[PBEsol] In2AlP3 (Cc): smallest interatomic separation = 2.364 Å